Compound	Space group	Functional	Result
ScZrMnAl2Si	Cmc21	r2SCAN meta-GGA	mean E_vac for a set of vacancies 1.84 eV
Co2FeAl	Fm-3m	r2SCAN, from the Fermi surface	average plasma frequency 5.71 eV
cubic PbPtLi	F4̄3m	r2SCAN+rVV10	E_form -0.35 eV atom⁻¹
tetragonal AcSr₄AsSe₄	I4/m	r2SCAN+rVV10	bulk elastic modulus 49 GPa